{"compound": "ZnInGaO4", "space_group": "R3m", "system": "Ti on Zn's site, ordered model, charge +2, no free-carrier scattering, 1e20 defects/cm³", "method": "r²SCAN + T-matrix and Boltzmann transport", "remark": "this method missed its lab check on dopants that give free carriers; the defect's scattering is probably a little low; the real, disordered material conducts heat much less well", "mean phonon-defect scattering rate from the force-constant change alone (0.5 THz) [ns⁻¹]": 0.017, "mean phonon-defect scattering rate from the force-constant change alone (1 THz) [ns⁻¹]": 0.28, "mean phonon-defect scattering rate from the force-constant change alone (1.5 THz) [ns⁻¹]": 1.8, "mean phonon-defect scattering rate from the force-constant change alone (2 THz) [ns⁻¹]": 14, "mean phonon-defect scattering rate from the force-constant change alone (3 THz) [ns⁻¹]": 47, "mean phonon-defect scattering rate from the force-constant change alone (4 THz) [ns⁻¹]": 44}
{"compound": "BN", "space_group": "F-43m", "system": "interstitial H, charge 0, spin 1/2, about C3v symmetry, nucleus: N with 4 B at 1.55 to 1.56 Å, 3.66 Å from the atom with the most spin, mean of 3 alike", "method": "HSE06", "isotropic ¹⁴N hyperfine coupling a [MHz]": 8.52, "axial ¹⁴N hyperfine coupling b (A∥ = a + 2b) [MHz]": 0.47, "quadrupole coupling eQVzz/h of ¹⁴N [MHz]": -0.24, "field-gradient asymmetry η": 0.14, "net spin on the atom (in its Voronoi cell) [electrons]": 0.009, "net s spin on the atom (in its PAW sphere) [electrons]": 0.003}
{"compound": "Ca-Si co-doped h-BN-like AlN (8.33% Ca, 8.33% Si of cation sites), constrained to be planar", "system": "Al40Ca4Si4N48 SQS supercell, one configuration, coherent with wurtzite (0001) at -3% biaxial strain", "method": "r²SCAN+rVV10", "remark": "not checked against measurements", "energy relative to the wurtzite film [meV per formula unit]": 642.9}
{"compound": "gas-phase reaction AlCl(NH2)2 → AlCl(NH2) + NH2", "method": "PBE0-D3(BJ)", "remark": "not checked against measurements", "bond dissociation enthalpy at 298 K [kJ/mol]": 428.1, "reaction entropy at 298 K and 1 bar [J/(mol K)]": 164}
{"compound": "clean (110) face of InP", "system": "reaction Zn(CH3)2(g) → ZnCH3* + CH3* (dissociative adsorption; ZnCH3 goes to the P atom and CH3 to the In atom) at two bonded surface atoms (bare In and bare P), 1.47 nm² slab cell", "method": "r²SCAN+rVV10", "zero-point correction to the activation barrier (from the adsorbed state) [eV]": 0.02, "zero-point correction to the transition-state energy (relative to the separated reactants) [eV]": 0.03, "zero-point correction to the adsorption energy before reaction [eV]": 0.01, "zero-point correction to the reaction energy (from the separated reactants to the product) [eV]": 0.04}
{"compound": "a-SiO2 (4.1 OH/nm²)", "system": "reaction O-H* + MoOF4 → O-MoOF3* + HF at a full inhibitor layer of (dimethylamino)trimethylsilane (bound by SiMe3(NMe2) + H* → SiC3H9* + C2H7N; 2.8 per nm²), 1.45 nm² surface unit cell, gas-phase pressure of 10 Pa", "method": "transition-state theory on ωB97M-V//r²SCAN+rVV10", "remark": "not checked against measurements; an unconfirmed saddle; one patch of a glass that a learned potential made; the slab has a lower form; with estimated vibrations", "log10 of the rate constant of the reaction from the adsorbed state in s⁻¹ (400 °C)": 0.7}
{"compound": "a C dangling bond (backed by three Si) with added H near the interface of SiO2 on 4H-SiC(11-20)", "system": "0.9 Å into the 4H-SiC from interface 1", "method": "HSE06", "remark": "one site in one model; a lower structure may be missing; this method missed its lab check", "passivation reaction energy (negative if exothermic) exchanging atoms with H2 molecules (Fermi level at mid-gap of 4H-SiC) [eV]": -2.20}
{"compound": "a-HfO2 (6.7 OH/nm²)", "system": "surface Hf atom (bonded to 6 O, and to O of the adsorbate; 2.3 Å below the adsorbate-free surface's top heavy atom; one of 2 alike) beside intact adsorbed MeCHO, at a coverage of 0.84/nm²", "method": "HSE06 ΔSCF on r²SCAN+rVV10 geometries", "remark": "its lab check passed, but had no case like this; one small patch, and a learned potential made the glass; its calibration, in a metal, may not carry over; a bond of the surface opens; less sure for a transition metal in a compound", "core-level Hf 4f7/2 binding energy (from the vacuum level of the adsorbate-free surface, calibrated to one measured line) [eV]": 20.96}
{"compound": "the aqueous cleavage of the Si-Si bond of Si(SiH3)2(OH)-SiH3 (a cluster model of silicon) by NH3", "system": "3 further explicit waters, etchant at 1 mol/L, direct path with no adduct", "method": "r²SCAN-D4/SMD//B3LYP-D4", "remark": "this method missed its lab check", "Gibbs energy of the reactant complex relative to the separated reactants (25 °C) [kJ/mol]": 7.0, "Gibbs energy of the first transition state relative to the separated reactants (Si-N forms and Si-Si breaks, 25 °C) [kJ/mol]": 123.0, "Gibbs energy of the intermediate relative to the separated reactants (with the bond broken and a new group on the center, 25 °C) [kJ/mol]": 106.6, "Gibbs energy of the second transition state relative to the separated reactants (H transfer, 25 °C) [kJ/mol]": 98.5, "Gibbs energy of the product complex relative to the separated reactants (25 °C) [kJ/mol]": -22.8}
{"compound": "polar orthorhombic (Pca21) HfO2 with W on 12.5% of the cation sites and compensating vacancies on 6.25% of the cation sites", "system": "stress-free, one quasi-random Hf26W4O64 cell, uniform polarization reversal with the polar and spacer layers swapping roles", "method": "LDA", "remark": "the same calculation in r2SCAN+rVV10 missed its lab check; real films switch at far lower fields", "intrinsic coercive field from the path's steepest slope (forward) [MV/cm]": 16.7, "intrinsic coercive field from the path's steepest slope (backward) [MV/cm]": 12.7}
{"compound": "surface reaction NH3_ads → NH2_ads + H_ads on Mo(110) with 1.7 × 10¹⁴ cm⁻² of preadsorbed C6H6", "system": "simulation cell of 1.75 nm² in the surface plane", "method": "optB88-vdW//rev-vdW-DF2", "remark": "the same calculation in rev-vdW-DF2 missed its lab check on clean surfaces' barriers", "activation barrier from the adsorbed reactant [eV]": 0.70, "reverse activation barrier from the separately adsorbed products [eV]": 1.72}
{"compound": "tetragonal HfO2 (P42/nmc) whose cation sites are 3.12% La and 3.12% Gd and whose O sites are 1.56% vacant for charge compensation", "system": "fully relaxed, single Hf30LaGdO63 SQS", "method": "HSE06 on r²SCAN+rVV10 geometries", "remark": "not checked against measurements; the tetragonal cell is distorted, and is tetragonal only on average; 4f levels left out", "calculated band gap (counting any defect levels) [eV]": 5.89}
{"compound": "amorphous 4:1:1 indium-gallium-zinc oxide", "system": "In atom (bonded to 6 O at 2.07 to 2.30 Å), defect-free, melt-quenched sample 4", "method": "r²SCAN with semicore states", "remark": "such values missed their lab check, which had only other elements; a learned potential made the glass", "quadrupole coupling C_Q of ¹¹⁵In [MHz]": 170}
{"compound": "GaN/SiO2 heterostructure formed on the polar surfaces of GaN", "system": "mean line of the regular Ga atoms inside the GaN in a stack", "method": "HSE06 ΔSCF", "remark": "one small model of the interface", "difference of the Ga 2p binding energy from that of gaseous GaCl3 (the solid's counted from the valence band maximum of GaN, and the gas's from the vacuum level) [eV]": -11.11}
{"compound": "gas-phase dissociative electron attachment e⁻ + ZrCl(NMe2) → Zr(NMe2)⁻ + Cl", "method": "ωB97M-V//ωB97X-D3(BJ)", "remark": "not checked against measurements; a ground state's spin is unsure", "thermochemical threshold energy at 0 K [eV]": 4.75}
{"compound": "reaction Al(EtCp)I2* → Al(EtCp)I* + I* on Al/Co-terminated CoAl(110)", "method": "rev-vdW-DF2", "remark": "this method missed its lab check; the barrier may be far too high, as the path may not begin at the reactant's lowest pose", "energy of the transition state relative to the gas-phase reactant [eV]": -3.54}
{"compound": "bare Rh(111)", "system": "F atom (bonded to Rh of the surface; one of 2 alike) of reacted SF6 (split into F3S (on Rh) and 3 × F (on Rh)), coverage 1.01 per nm²", "method": "PBEsol ΔSCF on r²SCAN+rVV10 geometries", "remark": "its lab check passed, but had no case like this; other products may be lower", "core-level F 1s binding energy (from the Fermi level, calibrated to one measured line) [eV]": 682.91}
{"compound": "MoCo2B4", "space_group": "Immm", "system": "structure optimized with r2SCAN, axes chosen so that c > b > a", "method": "r²SCAN + Boltzmann transport with a constant mean free path", "remark": "this method missed its lab check", "apparent carrier density from the size of the mean Hall coefficient at 295 K [×10²² cm⁻³]": 4.56, "Hall mobility at 295 K per nm of mean free path [cm²/(V s)]": 0.938}
{"compound": "wz-ZnO", "system": "(0001) epitaxial film, biaxial strain of -3%, spatially uniform P reversal passing through hexagonal BN-like layers", "method": "r²SCAN+rVV10", "volume per cation site (at the transition state) [Å³]": 21.52, "c/a ratio (at the transition state)": 1.623, "calculated band gap (at the transition state) [eV]": 1.37}
{"compound": "biaxially strained (−1.5%) clean Si(001)-(2×1)", "system": "reaction As (second layer) + Si (top layer) → As (top layer) + Si (second layer) (direct exchange between the top two layers; the two bonded atoms swap places directly, with no adatom or vacancy to help), 2.29 nm² slab cell", "method": "transition-state theory on RPBE//r²SCAN+rVV10", "remark": "not checked against measurements", "log10 of the rate constant of crossing the barrier in s⁻¹ (400 °C)": 7.1, "log10 of the rate constant of crossing the barrier in s⁻¹ (600 °C)": 8.5, "log10 of the rate constant of crossing the barrier in s⁻¹ (800 °C)": 9.4, "log10 of the rate constant of crossing the barrier in s⁻¹ (1000 °C)": 10.0}
{"compound": "freestanding (100)-oriented ZrO2 thin film 6 cation layers thick, cut from the ferroelectric orthorhombic Pca2_1 phase", "system": "polar axis c, 1×2 cell, bare, doped with 1 Si for Zr per 51 Å² cell, dopants in the second cation layer", "method": "r²SCAN+rVV10", "remark": "not checked against measurements; includes the doped film's leaving its phase", "mean effective coordination number of Si": 4.0, "mean bond length of Si [Å]": 1.670, "mean Bader charge of Si [e]": 3.20, "mean change in the bond vectors far from the dopants [Å]": 0.30}
{"compound": "the gas-phase dissociation Sn(nBu)Cl3⁻ → SnCl3⁻ + nBu", "method": "ωB97M-V//ωB97X-D3(BJ)", "remark": "not checked against measurements", "dissociation energy at 0 K [eV]": 0.50}
{"compound": "bare (001) surface of C54-TiSi2", "system": "N atom (bonded to 3 H, and to Ti of the surface) of intact adsorbed NH3, at a coverage of 0.64/nm²", "method": "RPBE ΔSCF on r²SCAN+rVV10 geometries", "remark": "not checked against measurements; the thin slab distorts; the surface is metastable, as it has a lower form", "core-level N 1s binding-energy shift (relative to N bonded to 3 H in gaseous NH3, after adding the adsorbate-free surface's work function) [eV]": -1.23}
{"compound": "hcp Ru(0001) / one sheet of graphene / fcc Rh(111) junction", "system": "listed bottom to top, matched 13:16:13 in surface cells, largest strain 0.8%, twist angles 14° then 14° between close-packed rows of neighbouring layers, using the sheet's zigzag rows", "method": "r²SCAN + Landauer transport", "remark": "this method missed its lab check on sharp joins of pure metals; an idealized interface; a layer is distorted or partly rebuilt", "specific resistance [fΩ m²]": 2.13, "mean electron reflection probability (incident from the lower Ru) [%]": 77.7, "mean electron reflection probability (incident from the upper Rh) [%]": 82.9, "Landauer conductance per area [×10¹⁵ S/m²]": 0.3769}
{"compound": "the reaction SiCl2* → SiCl* + Cl* on Ni/Si-terminated NiSi(111) precovered with 3.5 Cl per nm²", "system": "1.16 nm² cell", "method": "r²SCAN+rVV10//rev-vdW-DF2", "remark": "the same calculation in rev-vdW-DF2 missed its lab check on clean surfaces' barriers; the saddle has no imaginary mode on a rigid slab; the surface itself rearranges; the layer rearranges into a higher form than its reference, and a lower one may exist; any barrier to entering the layer is left out", "energy of the transition state relative to the gas-phase reactant [eV]": -2.03}
{"compound": "isolated neutral Ne–Tc diatomic system", "system": "lowest electronic state obtained, classical binary collision, repulsive part of the potential only, energy in the centre-of-mass frame", "method": "scalar-relativistic r²SCAN", "remark": "not checked against measurements", "momentum-transfer cross section (at 100 eV) [Å²]": 3.13, "momentum-transfer cross section (at 300 eV) [Å²]": 1.78, "momentum-transfer cross section (at 1000 eV) [Å²]": 0.908, "momentum-transfer cross section (at 3000 eV) [Å²]": 0.424}
{"compound": "CH2CHN(CH2)CH2* → CH2CHNCH2* + CH2* on Si-terminated NiSi2(111)", "method": "harmonic transition-state theory on r²SCAN+rVV10//rev-vdW-DF2", "remark": "the same calculation in rev-vdW-DF2 missed its lab check on barriers", "log10 of the forward rate constant in s⁻¹ (200 °C)": -1.1, "log10 of the forward rate constant in s⁻¹ (300 °C)": 1.5, "log10 of the forward rate constant in s⁻¹ (400 °C)": 3.4, "log10 of the backward rate constant in s⁻¹ (300 °C, per site at unit coverages)": 5.2}
{"compound": "an O vacancy near the interface of Al2O3 on 4H-SiC(0001)", "system": "3.1 Å into the amorphous Al2O3 from interface 2, the C face, (000-1), of 4H-SiC against Al2O3, at a site bonded to 3 Al", "method": "HSE06", "remark": "one site in one model; this method missed its lab check", "isotropic Al-27 hyperfine coupling of the atom with the most spin (charge state +1) [MHz]": 919.7}
{"compound": "MeSO3H adsorbed on Co(0001), with a full layer of H in fcc hollows", "system": "adsorbed without dissociation, 1.19/nm²", "method": "vdW-DF2", "remark": "not checked against measurements", "adsorption energy (negative if bound) [eV]": -0.34}
{"compound": "Ta (elemental tantalum)", "space_group": "Im-3m", "system": "rhodium replacing tantalum at the pure screw (1/2)⟨111⟩ dislocation, slip vector 1/2⟨111⟩, line sense along ⟨111⟩, one defect per 8.5 Å of dislocation length", "method": "PBEsol", "distance from Rh to its nearest atom (in the bulk) [Å]": 2.81, "Löwdin charge of Rh (in the bulk) [e]": 0.25}
{"compound": "solid Cu2(C6H8)(hfac)2 (C6H8 has SMILES C=CC#CCC)", "system": "molecular crystal, space group Aea2, 4 formula units per primitive cell, an ordered model of a disordered crystal", "method": "rev-vdW-DF2", "density [g/cm³]": 2.048, "shortest lattice constant [Å]": 11.964, "middle lattice constant [Å]": 13.228, "longest lattice constant [Å]": 25.463}
{"compound": "the third transition state in the aqueous cleavage of the Si-N bond of Si(NH2)2(OH)-NHSiH3 (a cluster model of silicon nitride) by water (helped by H3PO4)", "system": "3 further explicit waters, etchant at 1 mol/L, associative path; at this point: Si-O forms", "method": "B3LYP-D4/C-PCM", "Si-N distance (bond to the leaving group) [Å]": 1.717, "magnitude of the imaginary frequency [cm-1]": 95, "Si-O distance (forming bond) [Å]": 2.879, "angle between the forming bond and the bond to the leaving group [degrees]": 174}